Simulation summary

Within rev-vdW-DF2, the reaction CH3NH2* → CH2NH2* + H* on Al-terminated D023-ZrAl3(110) (remark: this method missed its lab check) is found to have a forward barrier Ea,fwd, referenced to the adsorbed reactant of 1.54 eV and a transition-state level on the energy profile, with the gas-phase reactant as zero of 0.40 eV.
Within binary-encounter-Bethe (BEB) theory on G0W0 levels//ωB97X-D3(BJ), gaseous La(NH2)3 (name: triamidolanthanum) (remark: not checked against measurements) is found to have a ⟨σ_ion v⟩ for Maxwellian electrons at kT_e = 2 eV of 9.7e-16 m³/s, a ⟨σ_ion v⟩ for Maxwellian electrons at kT_e = 3 eV of 6e-15 m³/s, a ⟨σ_ion v⟩ for Maxwellian electrons at kT_e = 5 eV of 3e-14 m³/s and a ⟨σ_ion v⟩ for Maxwellian electrons at kT_e = 10 eV of 1.3e-13 m³/s.
An In atom (bonded to 6 O at 2.14 to 2.25 Å) in amorphous In-Zn oxide (In:Zn = 2:1) (defect-free, quenched sample 7) was studied in HSE06 on r²SCAN geometries (remark: such values missed their lab check, which had only other elements; a learned potential made the glass), where its ¹¹⁵In quadrupolar coupling constant C_Q equals 150 MHz.
Within LAK on r²SCAN geometries, a Zn atom (bonded to 4 O; 3.99 Å from the defect) at an O vacancy (charge +2; the missing O was bonded to 2 Ga and 1 Zn; nearest metals Ga at 1.9 Å, Zn at 2.0 Å, Ga at 2.7 Å, Ga at 3.3 Å and Zn at 3.4 Å) in amorphous Ga-Zn mixed oxide with a molar Ga-to-Zn ratio of 1:1 (remark: such values missed their lab check; a learned potential made the glass) is found to have a ⁶⁷Zn quadrupolar coupling constant C_Q of -26.4 MHz.
the cleavage of the Si-N bond in SiF3-NHSiH3 (a Si3N4 model cluster) by aqueous F⁻ (6 additional explicit H₂O, etchant at 1 mol L⁻¹, associative reaction path) was studied in ωB97M-V/SMD//B3LYP-D4 (remark: this method missed its lab check; another path, with a much lower barrier, may be taken instead; ωB97M-V's Si-N barriers are far below those from measured etch rates), where its electronic part (gas phase) of the Gibbs activation barrier at 25 °C equals 93.7 kJ/mol, its continuum solvation correction ΔΔG_solv to the free-energy barrier at 25 °C equals -54.8 kJ/mol, its zero-point correction to the Gibbs free energy barrier at 25 °C equals -11.7 kJ/mol, its thermal enthalpy component of the free energy barrier at 25 °C equals -5.6 kJ/mol and its −TΔ‡S (25 °C) equals 14.0 kJ/mol.
O_i defect in amorphous In-Ga oxide, cation ratio In:Ga = 1:1 (at a site where it rests at charge 0 as a peroxide ion, with O bonded to Ga at 1.89 Å, In at 2.21 Å, and O bonded to In at 2.15 Å, Ga at 2.27 Å, In at 2.37 Å, Fermi level at the conduction band minimum, against ½O2) was studied in DD-PBE0 (remark: a learned potential made the glass; not checked against measurements, and a related check on crystals missed; one site in one model), where its formation energy in charge state -2 equals -1.82 eV.
An O atom (bonded to 1 Ga and 3 Zn; to 1 Ga and 2 Zn without the defect; 2.87 Å from the defect) at interstitial H (charge -1; as H on metal; nearest metals Ga at 1.6 Å, Zn at 1.8 Å, Ga at 2.9 Å, Ga at 3.2 Å and Zn at 3.2 Å) in amorphous Ga-Zn mixed oxide with a molar Ga-to-Zn ratio of 2:1 was studied in LAK on r²SCAN geometries (remark: such values missed their lab check; a learned potential made the glass; usually not the lowest form at this charge; the sign means little, as η is near 1), where its electric quadrupole coupling constant C_Q of the O-17 nucleus equals -2.94 MHz.
gaseous ZrF4(NHMe2) (name: (dimethylamine)tetrafluorozirconium) was studied in binary-encounter-Bethe (BEB) theory on G0W0 levels//ωB97X-D3(BJ) (remark: not checked against measurements), where its total electron-impact ionization cross section at 100 eV equals 16.4 Å², its total electron-impact ionization cross section at 200 eV equals 14.4 Å², its total electron-impact ionization cross section at 500 eV equals 9.09 Å² and its total electron-impact ionization cross section at 1000 eV equals 5.69 Å².
Within PBEsol on HSE06 geometries, a pair made of vanadium on the Si site and the C self-interstitial in 4H-silicon carbide (4H polytype, quasi-cubic silicon site, +2 charge state, spin-1/2, approximately Cs symmetry) is found to have a net unpaired spin on all carbon atoms combined of 0.53 electrons, a net unpaired spin on all silicon atoms combined of 0.18 electrons and a net unpaired spin on all vanadium atoms combined of 0.29 electrons.
The mean spectrum of 64 random O atoms in amorphous In-Ga mixed oxide with a molar In-to-Ga ratio of 1:5 (no defects, spectrum broadened by 1 eV and calibrated in energy to the experimental ZnO peak) was studied in LAK with a full core hole on r²SCAN geometries (remark: not checked against measurements; a learned potential made the glass), where its O K-edge peak absorption cross section (single peak) equals 1.08 Mb.
Within PBEsol, one adsorbed Ti atom on an Rh(100) substrate (remark: the same calculation in r2SCAN+rVV10 missed its lab check on barriers) is found to have an activation energy for adatom hopping along the easiest direction of 0.726 eV and an Ea for exchange with a surface atom of 1.359 eV.
Within r²SCAN+rVV10//rev-vdW-DF2, SiH2Cl2 adsorbed on a silicon-terminated Mo3Si(110) slab precovered with 7.4 bromine atoms per nm² (A = 1.35 nm²) (remark: the same calculation in rev-vdW-DF2 missed its lab check on clean surfaces) is found to have an E_ads (negative if bound) of -0.34 eV.
The C–vacancy complex in hafnium [P63/mmc] (C coordinated by 6 Hf) was studied in RPBE on rescaled r²SCAN geometries (remark: not checked against measurements; a site further from the vacancy may bind it more), where its binding energy of interstitial carbon to the vacancy excluding ZPE (positive for attraction) equals -0.06 eV and its Eb(C–vacancy) for interstitial C (positive = bound, incl. r²SCAN ZPE) equals -0.06 eV.
The recoil ejection of H from the surface of Si0.5Ge0.5(100)-(2×1), with one H on each dimer atom, then modified (added O: 13.1 per nm²) (kick along the outward normal to the H atom, which has 1 H-O bond to the surface and is outermost, 1.22 nm² cell at 0 K) was studied in r2SCAN, where its H–O distance (bond to the surface, before recoil) equals 0.96 Å, its initial Bader charge of the H recoil atom equals 0.66 e and its average net atomic charge (Bader) per O atom bonded to it before the recoil is applied equals -1.46 e.
An O atom (bonded to 1 In and 2 Ga; 3.29 Å from the defect) at interstitial H (charge -1; as a hydroxyl; nearest metals Ga at 2.3 Å, Ga at 2.4 Å, Ga at 2.6 Å, Ga at 3.0 Å and In at 3.3 Å) in amorphous In-Ga mixed oxide with a molar In-to-Ga ratio of 1:2 was studied in HSE06 on r²SCAN geometries (remark: such values missed their lab check; a learned potential made the glass; metals trap two of the electrons, and in HSE06 such forms are almost never as stable as charge +1), where its electric quadrupole coupling constant C_Q of the O-17 nucleus equals 4.77 MHz.
Within HISS, oxygen-vacancy–sulfur complex near the interface of an amorphous HfO2 film on amorphous In3GaZn2O8 (a-In3GaZn2O8 side of interface 1, d = 0.5 Å) (remark: one site in one model; a lower structure may be missing; includes a wider rearrangement of the stack; not checked against measurements) is found to have a passivation energy referenced to crystalline orthorhombic S8, negative when exothermic, with EF at mid-gap of amorphous In3GaZn2O8 of -2.28 eV and a passivation reaction energy (negative if exothermic) from H2S, releasing H2, Fermi level at mid-gap of amorphous In3GaZn2O8 of -1.78 eV.
Within r²SCAN ΔSCF on r²SCAN+rVV10 geometries, a C atom (bonded to 3 H and C; 1.4 Å above the adsorbate-free surface's top heavy atom) of intact adsorbed AlEt2Cl on α-cristobalite SiO2(101) surface with 4.9 single silanol groups per nm² (adsorbed at an areal density of 0.61/nm²) (remark: not checked against measurements) is found to have a core-level C 1s binding-energy shift (relative to C bonded to 3 H and C in gaseous AlEt2Cl, a mean over 2 such atoms) of -0.72 eV, an initial-state part of the C 1s shift (relative to C bonded to 3 H and C in gaseous AlEt2Cl, a mean over 2 such atoms) of 0.01 eV and a final-state (screening) part of the C 1s shift (relative to C bonded to 3 H and C in gaseous AlEt2Cl, a mean over 2 such atoms) of -0.73 eV.
Within r2SCAN, an In atom (bonded to 5 O; 2.94 Å from the defect) at interstitial H (charge -1; as a hydroxyl; nearest metals Zn at 2.4 Å, Zn at 2.5 Å, Zn at 2.7 Å, Zn at 2.8 Å and Zn at 2.8 Å) in amorphous In-Zn mixed oxide with a molar In-to-Zn ratio of 1:5 (remark: not checked against measurements; a learned potential made the glass; it may ionize in a larger cell; metals trap two of the electrons, and in HSE06 such forms are almost never as stable as charge +1; without the cell's charged background, about 0.2 eV higher per unit of positive charge; with the core hole its sign may differ) is found to have an initial-state contribution to the In 1s binding energy shift from the average over In atoms in the defect-free film of 0.11 eV and an initial-state In 1s core-level shift (CLS) from the same atom's binding energy in the pristine structure of -0.27 eV.
A surface Ga atom (bonded to 3 O, and to N of the adsorbate; level with the adsorbate-free surface's top heavy atom) beside reacted SiH3(NiPr2) (split into C6H16NSi (on Ga and O) and H (on Ga)) on bare (010)-oriented β-Ga2O3 surface (adsorbed at an areal density of 0.73/nm²) was studied in PBEsol ΔSCF on r²SCAN+rVV10 geometries (remark: its lab check passed, but had no case like this; the surface is metastable, as it has a lower form; other products may be lower), where its Ga 2p3/2 chemical shift referenced to the substrate's own Ga 2p3/2 line equals 0.57 eV.
Within PBEsol (partly with r²SCAN force constants) + T-matrix and Boltzmann transport, Sb on the Te site in zinc telluride (defect charge -1, carrier-phonon scattering not included) (remark: the same calculation in r2SCAN missed its lab check on dopants that give free carriers; the defect's scattering is probably a little low; the change in the bonds probably reaches beyond the atoms calculated) is found to have a phonon thermal conductivity at 300 K and a defect density of 1 × 10¹⁷ cm⁻³ of 21.6 W m-1 K-1, a kL (300 K, defect conc. 1e18 cm⁻³) of 21.6 W m-1 K-1, a κ_lat(300 K) at a defect concentration of 1×10¹⁹ cm⁻³ of 21.5 W m-1 K-1, a lattice thermal conductivity κL (300 K, 1e20 defects/cm³) of 20.4 W m-1 K-1 and a phonon heat conductivity for 1 × 10²¹ defects per cubic centimeter at 300 K of 14.9 W m-1 K-1.
the gas-phase dissociative ionization e⁻ + Hf(NMe2)(OH)3 → Hf(NMe2)(OH)2⁺ + OH + 2 e⁻ was studied in CCSD(T)//ωB97X-D3(BJ) (remark: not checked against measurements), where its 0 K thermochemical limit for the reaction equals 11.61 eV.
Li on Ga's site at the threading edge (a-type) dislocation in GaN [P63mc] (Burgers vector 1/3⟨11-20⟩, line along [0001], glide plane (1-100), core structure: 5/7 ring, one defect per 10.4 Å of line) was studied in r2SCAN, where its distance between lithium and its closest atom in the bulk, charge -2 equals 2.04 Å and its Löwdin atomic charge on Li in the bulk (q = -2) equals 0.78 e.
Within r²SCAN-D4//ωB97X-D3(BJ), the reaction of Sn(CH3)3F with HF to form Sn(CH3)2F2 and CH4 in the gas phase is found to have a ΔrH(298 K) of -99.5 kJ/mol.
Within optB88-vdW//rev-vdW-DF2, the reaction Ru(tmm)(CO)3* → Ru(CH2C(CH)CH2)(CO)3* + H* on Ru(10-15) precovered with 8.9 O per nm² (1.69 nm² cell, tmm: trimethylenemethane) (remark: the same calculation in rev-vdW-DF2 missed its lab check on clean surfaces' barriers; the layer rearranges into a higher form than its reference, and a lower one may exist; an adsorbed state may be short-lived; the layer has a lower arrangement that the search missed; the search may have missed a lower arrangement of the layer; the barrier may be too low, as DFT didn't follow the whole path) is found to have a forward barrier Ea,fwd, referenced to the adsorbed reactant of 1.38 eV.
Within RPBE//rev-vdW-DF2, CH3CHI adsorbed on Ir(111) precovered with 4.8 I per nm² (1.03 nm² cell) (remark: the same calculation in rev-vdW-DF2 missed its lab check on clean surfaces; an adsorbed state may be short-lived) is found to have a formation energy w.r.t. CH4(g) + HI(g) + H2(g) of 3.01 eV.
the Ga_As substitutional defect near the Al2O3/In0.5Ga0.5As(001) interface (cation-terminated In0.5Ga0.5As face) (7.9 Å into the In0.5Ga0.5As from interface 2, the lower cation-terminated (001) face of In0.5Ga0.5As against Al2O3, at a site bonded to 2 Ga + 2 In, Fermi level at the VBM of In0.5Ga0.5As, against α-Ga and grey As) was studied in HISS (remark: one site in one model; a hybrid's energy for a metal is a doubtful reference; not checked against measurements), where its defect formation energy in charge state +1 equals 2.47 eV, its defect formation energy in charge state 0 equals 2.50 eV, its defect formation energy in charge state -1 equals 3.02 eV and its defect formation energy in charge state -2 equals 3.95 eV.
F on O's site next to N on O's site in cubic Y2O3 [Ia-3] (charge -1, spin 1/2, about C1 symmetry, nucleus: Y with 5 O at 2.22 to 2.35 Å and 1 F at 2.43 Å, 4.02 Å from the atom with the most spin) was studied in HSE06 (remark: this charge is never the stable one), where its ∫(ρ↑ − ρ↓) dV over the atom's Voronoi cell equals 0.133 electrons, its s-projected spin magnetization within the atom's PAW sphere equals 0.007 electrons, its p contribution to the site's PAW-sphere spin magnetisation equals 0.026 electrons, its Nd↑ − Nd↓ in the atom's PAW sphere equals 0.057 electrons and its f-orbital spin population in the atom's PAW sphere equals 0.005 electrons.
Within HSE06 on r²SCAN geometries, an O atom (bonded to 1 In, 1 Ga and 1 Zn; 3.00 Å from the defect) at an O vacancy with one H 3.4 Å away (charge -1; as H on metal; the missing O was bonded to 2 Ga and 2 Zn; the metals nearest to the vacant site are Zn at 1.3 Å, Zn at 1.6 Å, Ga at 2.3 Å, In at 2.8 Å and Ga at 3.2 Å) in amorphous InGaZnO4 (cooled at 3 K/ps) (remark: such values missed their lab check; a learned potential made the glass; it may ionize in a larger cell; metals trap two of the electrons, and in HSE06 such forms are almost never as stable as charge +1) is found to have an electric quadrupole coupling constant C_Q of the O-17 nucleus of 5.50 MHz.
An ordered monolayer of the sulfonic acid C10H5F17O3S (R-SO3H → RSO3* + H*, R = 1H,1H,2H,2H-perfluorodecyl, H* on a surface anion) on bare rutile TiO2(110) (2.61 molecules per nm², 1 per cell) was studied in rev-vdW-DF2 (remark: sensitive to the slab's thickness), where its number of gauche dihedrals in the tail chains equals 0 per cell, its average number of bonds formed with the substrate equals 2 per molecule and its mean d(O_mol–Ti_surf) equals 2.14 Å.
Within LDA, antipolar orthorhombic (Pbca) HfO2 with Nd on 6.25% of the cation sites and compensating vacancies on 1.56% of the O sites (clamped to the polar phase's (001) plane at 0% biaxial strain, in its own lowest orientation, one quasi-random Hf30Nd2O63 cell) (remark: not checked against measurements) is found to have a shortest lattice parameter of the pseudocubic cell of 5.000 Å, an intermediate pseudo-cubic cell parameter of 5.032 Å and a longest edge of the pseudocubic cell of 5.206 Å.
Pd on the Al site in sapphire (alumina) (charge -2, spin 1/2, about C1 symmetry, nucleus: O with 3 Al at 1.78 to 1.89 Å and 1 Pd at 2.07 Å, 2.07 Å from the atom with the most spin) was studied in HSE06, where its isotropic ¹⁷O HFCC equals -40.5 MHz, its electron–nuclear dipolar coupling constant T for ¹⁷O (A∥ = A_iso + 2T) equals -11.7 MHz, its nuclear quadrupole coupling constant of ¹⁷O equals 1.58 MHz, its asymmetry parameter of the electric-field-gradient (EFG) tensor equals 0.68, its ∫(ρ↑ − ρ↓) dV over the atom's Voronoi cell equals 0.065 electrons and its s-projected spin magnetization within the atom's PAW sphere equals 0.005 electrons.
Within r2SCAN, the recoil ejection of F from the surface of H/Si(110) (initially one H atop each surface Si) with 4.8 × 10¹⁴ cm⁻² of added HF (PKA: outermost F with 1 F–Si bond to the surface, direction: outward normal, cell: 1.25 nm², temperature: 0 K) is found to have a F–Si distance (bond to the surface, before recoil) of 1.59 Å and an initial Bader charge of the F recoil atom of -0.83 e.